Simulation summary

When the first transition state in the aqueous cleavage of the Ge-Ge bond of Ge(OH)3-GeH3 (a cluster model of germanium) by water (helped by NH3) (3 further explicit waters, etchant at 1 mol/L, associative path; at this point: Ge-O forms and H transfer) is calculated with ωB97M-V/SMD//B3LYP-D4, the Ge-Ge Wiberg bond order (bond to the leaving group) is 0.90, the charge of the central Ge in Knizia's intrinsic atomic orbital scheme is 1.33 e, the IAO-derived partial atomic charge on the Ge being displaced is 0.24 e and the bond order (Wiberg) of the nascent Ge–O bond is 0.34.

We ran r2SCAN on an O atom (bonded to 2 Ga and 1 Zn; 3.85 Å from the defect) at interstitial H (charge -1; as H on metal; nearest metals Zn at 1.6 Å, Zn at 1.7 Å, Zn at 2.0 Å, Zn at 2.7 Å and Zn at 3.4 Å) in amorphous Ga-Zn oxide (Ga:Zn = 1:2) (remark: such values missed their lab check; a learned potential made the glass; usually not the lowest form at this charge) and found that its oxygen-17 quadrupolar coupling C_Q is 5.77 MHz and its EFG asymmetry parameter η is 0.47.

When the gas-phase reaction Ru(cymene) + Si(OH)(NH2)3 → RuH(OSi(NH2)3)(cymene) (second reactant: a molecular model of a silanol on nitride; surface modeled: silicon nitride; cymene: p-cymene) is calculated with ωB97X-D3(BJ) (remark: the new group bends back onto the metal, which a surface may not allow), the Mayer bond order (MBO) of the newly formed Ru–O bond in the product is 0.50.

When a single Cr adatom on Si(100)-(2×1), with one Cl on each dimer atom is calculated with transition-state theory on PBEsol with r2SCAN+rVV10's prefactor (remark: the same calculation in r2SCAN+rVV10 missed its lab check on barriers; the adatom is metastable, as it's lower once it enters or rearranges the surface), the Γ_hop per path in the easiest direction at 25 °C is 6.3e+09 s⁻¹ and the Γ_hop per path in the easiest direction at 100 °C is 1.7e+10 s⁻¹.

We ran HSE06 ΔSCF on r2SCAN+rVV10 geometries on a surface O atom (bonded to Si, and to N of the adsorbate; 1.1 Å below the adsorbate-free surface's top heavy atom) beside adsorbed atomic N on amorphous SiO₂ with a surface OH density of 4.1 nm⁻² (coverage 0.69 per nm²) (remark: its lab check passed, but had no case like this; one small patch, and a learned potential made the glass; the surface is metastable, as it has a lower form; a bond of the surface opens) and found that its O 1s core-level binding energy (CLBE, from the surface's pre-adsorption vacuum level, aligned to one measured peak) is 539.31 eV and its ΔBE(O 1s) vs. the substrate peak is 1.14 eV.

We ran rev-vdW-DF2 on the NH₃* → NH₂* + H* step on the (111) facet of Ir precovered with 1.9 hfac per nm² (1.61 nm² cell, hfac: hexafluoroacetylacetonate) and found that its breaking N-H bond distance at the TS is 1.67 Å, its rigid-slab imaginary frequency at the first-order saddle point, given as a positive number is 888 cm⁻¹, its net Bader charge of the adsorbate at the transition state is -0.01 e and its ZPE correction to E_a,fwd is -0.25 eV.

We ran PBEsol on HSE06 geometries on the complex formed by an indium dopant on a hafnium site and a titanium dopant on a hafnium site (In(Hf)–Ti(Hf)) in m-hafnium oxide (charge 0, spin 1/2, about C1 symmetry, nucleus: In with 7 O at 2.10 to 2.40 Å, part of the defect, 2.34 Å from the atom with the most spin) (remark: a lower, rearranged state exists) and found that its NQCC of ¹¹⁵In is 112 MHz and its atomic spin population (Voronoi partitioning) is -0.003 electrons.

We ran PBEsol on a 4-atom Sb cluster on TiN(111) terminated by a complete O layer at the positions of the next N layer (lowest form found, unreacted with the surface) (remark: the same calculation in r2SCAN+rVV10 missed its lab check; an idealized termination) and found that its island binding energy per atom with respect to well-separated adatoms (> 0 if bound) is 1.62 eV, its E_(N−1) + E_1 − E_N (adsorbed clusters and isolated adatom) is 2.14 eV, its cohesive energy per atom of the adsorbed cluster, including its bonding to the surface, vs. free atoms (positive = bound) is 2.66 eV and its fragmentation energy into adsorbed clusters of 2 and 2 atoms is 2.73 eV.

When interstitial H near the SiO₂/Si₀.₅Ge₀.₅(001) interface, with Si₀.₅Ge₀.₅ strained to match Si (4.0 Å into the Si0.5Ge0.5 from interface 2, bonded to 2 Si at charge +1, bonded to 1 Si at charge -1) is calculated with TASK (remark: one site in one model; shallow levels aren't counted; its depth differs with its charge), the charge state with minimum formation energy at the Si₀.₅Ge₀.₅ VBM is 1 e and the most stable defect charge when the Fermi energy is at the bottom of the Si₀.₅Ge₀.₅ conduction band is -1 e.

We ran r2SCAN on HfO₂ (polar orthorhombic, No. 29) doped with Sc and W on 12.5% and 6.25% of the cation sites respectively (stress-free, one quasi-random Hf26Sc4W2O64 cell) (remark: not checked against measurements) and found that its VRH bulk modulus is 189 GPa and its modulus of rigidity (Hill average) is 106 GPa.

When Ar trapped at a vacancy of Ti in TiAl in P4/mmm (Ar next to 4 Ti and 8 Al) is calculated with r2SCAN (remark: run without spin, though r2SCAN would give the crystal moments), the Ar Bader charge is -0.32 e and the QTAIM atomic basin volume of Ar is 17.0 Å³.

We ran r2SCAN on HSE06 geometries on the complex formed by a beryllium dopant on a gallium site and lithium at an interstitial site (Be(Ga)–Liᵢ) in monoclinic gallium oxide (charge +1, spin 1/2, on the Ga site with 4 O at a mean 1.84 Å, about Cs symmetry, nucleus: O with 1 Li at 1.97 Å and 2 Ga at 2.07 to 2.08 Å, with the most spin) (remark: in a test radical the isotropic part was over 25% off the all-electron value) and found that its isotropic ¹⁷O hyperfine constant A_iso is -92.6 MHz and its anisotropic ¹⁷O hyperfine coupling constant b (A∥ = a + 2b) is -115 MHz.

We ran LC-ωPBE-D3(BJ)/SMD//B3LYP-D4 on the aqueous cleavage of the Si-N bond of Si(OH)3-N(SiH3)2 (a cluster model of silicon nitride) by H3PO4 with H3O⁺ (3 further explicit waters, etchant at 1 mol/L, its parts already together, associative path) (remark: this method missed its lab check; ωB97M-V's Si-N barriers are far below those from measured etch rates) and found that its effective activation Gibbs energy at 25 °C (maximum rise above the lowest preceding minimum, reactants included) is 61.6 kJ/mol and its lg(k/s⁻¹) per bond from Eyring theory at 25 °C and c(preassociated etchant) = 1 mol/L is 2.0.

When the aqueous SiF₃-NHBH₂ + OH⁻ reaction (Si–N cleavage, SiBN cluster model) (3 further explicit waters, etchant at 1 mol/L, associative path) is calculated with ωB97M-V/SMD//B3LYP-D4 (remark: this method missed its lab check; ωB97M-V's Si-N barriers are far below those from measured etch rates), the gas-phase electronic component of the free-energy barrier at 25 °C is 98.1 kJ/mol, the continuum solvation correction ΔΔG_solv to the free-energy barrier at 25 °C is 8.6 kJ/mol, the zero-point vibrational energy (ZPVE) contribution to the Gibbs energy of activation at 25 °C is -11.9 kJ/mol, the thermal enthalpy contribution to the Gibbs free energy of activation at 25 °C is -3.4 kJ/mol and the −TΔS‡ at 25 °C is 7.5 kJ/mol.

We ran r2SCAN on S substituting for Ir at the coincidence interface of IrAl(110) with O-terminated α-quartz SiO2(0001) (one solute atom per 1.27 nm², matched at 10:6 surface cells, rotated by 0°, SiO2 strained by 1.4% and -0.6%) (remark: not checked against measurements; an idealized interface, with no sites tried inside the SiO2; the partner has distorted; the host has moments that may be an artifact; the fracture surfaces are metastable; the conductor would break within itself first; the bare oxygen-rich face may have a lower form) and found that its E_seg^FS, substitutional solute from bulk IrAl to the IrAl fracture surface (negative = bound) is -6.59 eV.

We ran HSE06-D3(BJ)//r2SCAN+rVV10 with a ωB97M-V cluster correction on the reaction N-H* + BEt3 → N-BEt2* + C2H6 (first ligand exchange) on β-Si₃N₄(0001) terminated with 6.0 NH₂ and 6.0 NH groups per nm² (1.50 nm² cell) (remark: not checked against measurements) and found that its E_ads before reaction (negative = bound) is -1.01 eV, its net energy change from isolated reactants to isolated products is -1.56 eV, its reaction energy ΔE_r before product desorption, referenced to the separated reactants is -1.78 eV and its volatile by-product desorption energy is 0.22 eV.

When an isolated slab with 6 metal-atom layers built from bulk ferroelectric Pca21 ZrO₂ in the (001) orientation (polar axis c, 1×2 cell, with 2 × (OH⁻ added on the positive face and H⁺ added on the negative face), doped with 1 Ba for Zr and 1 O vacancy per 53 Å² cell, dopants in the outermost cation layer at the polarization's positive face) is calculated with one-shot HSE06 on r2SCAN+rVV10 orbitals and geometries (remark: not checked against measurements; includes a lasting rearrangement of the host), the Ba solution energy with rock-salt BaO as the Ba source and monoclinic ZrO₂ as the sink is -1.832 eV per Ba.

When a lone Sb ad-atom directly on TiC(100), with no layer in between is calculated with rev-vdW-DF2 (remark: the same calculation in r2SCAN+rVV10 missed its lab check on barriers), the lowest-barrier direction's hop activation energy is 0.192 eV.

When the recoil ejection of H from the surface of H-terminated Si₀.₅Ge₀.₅(100)-(2×1) (one H per dimer atom) (kick along the outward normal to the H atom, which has 1 H-Si bond to the surface and lies 0.08 Å below the highest atom, 1.22 nm² cell at 0 K) is calculated with r2SCAN molecular dynamics (remark: not checked against measurements), the recoil ejection threshold is 3.61 eV and the minimum recoil energy for ejection over the removal energy at frozen geometry is 1.03.

When Ga_Si point defect close to the interface of amorphous SiO₂ on amorphous InGaZnO₄ (1.8 Å into the amorphous SiO2 from interface 2, at a site bonded to 4 O, Fermi level at the VBM of amorphous InGaZnO4, against α-Ga and Si) is calculated with HISS (remark: one site in one model; not converged with the cell's size; a hybrid's energy for a metal is a doubtful reference; not checked against measurements), the ΔH_f (q = +1) is 3.89 eV, the ΔH_f (q = 0) is 5.33 eV and the ΔH_f (q = -1) is 6.61 eV.

We ran HSE06 on titanium at an interstitial site (Tiᵢ) in ζ-niobium pentoxide (remark: a lower state may be missing; less sure for a partly filled d or f shell; the host's gap is unsure; this method missed its lab check) and found that its (3+/2+) thermodynamic transition level below the conduction band edge is 0.32 eV.

We ran r2SCAN on a Zn atom (bonded to 4 O; 3.08 Å from the defect) at interstitial H (charge -1; as a hydroxyl; nearest metals Ga at 2.3 Å, Zn at 2.6 Å, Ga at 2.6 Å, In at 2.8 Å and In at 2.8 Å) in amorphous indium gallium zinc oxide with an atomic ratio of In:Ga:Zn = 2:1:3 (remark: such values missed their lab check; a learned potential made the glass; metals trap two of the electrons, and in HSE06 such forms are almost never as stable as charge +1; includes a lasting rearrangement of the glass; the sign means little, as η is near 1) and found that its ⁶⁷Zn quadrupole coupling C_Q (eQV_zz/h) is 16.7 MHz and its EFG asymmetry parameter η is 0.98.

When the bond scission of adsorbed CHOH that gives HCO* and H* on rhodium (100) is calculated with RPBE//rev-vdW-DF2 (remark: further bonds break past the saddle), the E_TS − E_IS, with the adsorbed reactant as initial state is 0.61 eV.

We ran r2SCAN+rVV10//rev-vdW-DF2 on Ru(C₂H₄)Cl₃(ads) → RuCl₃(ads) + C₂H₄(ads) on mixed-terminated (Al/Ru) RuAl(110) (remark: this method puts whole depositions too far uphill; the slab's lower magnetic state isn't used) and found that its Δ_rE for separately adsorbed species is 0.15 eV.

We ran rev-vdW-DF2 on r2SCAN+rVV10 geometries on the reaction Hf-O + HCl → Hf-Cl + H-O of one molecule with one Hf-O bond in amorphous Hf2Si2O5N2 (lowest found in a search over such bonds) (remark: the same calculation in r2SCAN+rVV10 missed its lab check on reaction energies; a learned potential made the glass; the search is unsure in glasses with a metal; the attacked bond doesn't fully break) and found that its energy change on reaction, starting from the free gas and the gas-free glass (negative when favoured) is -1.68 eV.

We ran RPBE on r2SCAN geometries on iridium diffusing by the vacancy mechanism in cubic Ta (tantalum) in Im3̄m (on Ta's site, paired with a vacancy of Ta) (remark: the same calculation in r2SCAN missed its lab check on differences between solutes) and found that its activation energy for diffusion including vacancy formation, thermal equilibrium vacancies is 4.57 eV and its E_a for diffusion at constant c_v is 1.62 eV.

We ran r2SCAN on tungsten at the coherent Rh(111)//Ru(0001) interphase boundary (most stable site, one solute atom per 0.75 nm², matched at 1:1 surface cells, rotated by 0°, Ru strained by -0.6% and -0.6%) (remark: an idealized interface, with no sites tried inside the Ru) and found that its smallest W-Rh spacing around the W solute is 2.65 Å, its q_Bader of the W solute is 1.16 e and its V_Voronoi of the W solute is 13.5 Å³.

When the 13 O atoms (those within 4 Å of the defect) at an O vacancy holding one H (charge -1; as H on metal; the missing O was bonded to 3 Ga; nearest metals Ga at 1.7 Å, Ga at 1.7 Å, Ga at 1.7 Å, Ga at 3.5 Å and Ga at 3.7 Å) in amorphous indium gallium zinc oxide with an atomic ratio of In:Ga:Zn = 1:4:1 is calculated with r2SCAN (remark: not checked against measurements; a learned potential made the glass; metals trap two of the electrons, and in HSE06 such forms are almost never as stable as charge +1; without the cell's charged background, about 0.2 eV higher per unit of positive charge), the mean initial-state chemical shift in O 1s binding energy with respect to the same sites in the defect-free host is -0.16 eV.

We ran r2SCAN-D4//ωB97X-D3(BJ) on the protonolysis reaction SiBr₃F(g) + HF(g) → SiBr₂F₂(g) + HBr(g) and found that its molar reaction enthalpy Δ_rH at T = 298 K is -63.5 kJ/mol.

When the etch step (*Ge)(*GeH)2GeH + Br2(g) → (*Ge)(*GeH)GeHBr + *GeHBr (Br2 breaking the Ge-Ge chain bond) on H/Ge(110) at a coverage of one H on every top-layer Ge atom (1.36 nm² cell) is calculated with r2SCAN+rVV10, the outward surface dipole change per cell from before to after the step, with any gas-phase product removed is -0.31 e Å.

We ran LC-ωPBE-D3(BJ)/SMD//B3LYP-D4 on Hf-N bond breaking by aqueous H₃PO₄ etchant on surface-oxidized Hf nitride (surface cluster model HfF₃-NHHf(OH)₃) (3 further explicit waters, etchant at 1 mol/L, a path on which the metal first binds the new group) (remark: this method missed its lab check; includes the metal's uptake of water; the metal may hold too few waters; forms with a further bridge, which can be much lower, were left out) and found that its reactant-complex free energy at 25 °C, referenced to the free reactants is -190.7 kJ/mol, its Gibbs free energy of the first transition state (Hf-O bond formation) relative to the separated reactants at 25 °C is -171.6 kJ/mol, its relative free energy of the pre-cleavage intermediate carrying a new non-aqua ligand on the metal (25 °C, sum of isolated reactants set to zero) is -244.5 kJ/mol, its ΔG of TS2 vs. separated reactants (Hf–N cleavage, 25 °C) is -172.3 kJ/mol and its product-complex free energy at 25 °C, referenced to the free reactants is -289.5 kJ/mol.

When the complex formed by an iron dopant on a gallium site and a tin dopant on a gallium site (Fe(Ga)–Sn(Ga)) in wurtzite gallium nitride in P6₃mc (charge 0, spin 2, about Cs symmetry, nucleus: Ga with 4 N at 1.90 to 1.97 Å, 3.2 Å from the atom with the most spin, mean of 2 alike) is calculated with r2SCAN on HSE06 geometries (remark: the isotropic part lacks core polarization; in a test radical the isotropic part was over 25% off the all-electron value), the ⁶⁹Ga isotropic hyperfine coupling is 7.58 MHz and the dipolar hyperfine coupling T(⁶⁹Ga) (A∥ = A_iso + 2T) is 0.58 MHz.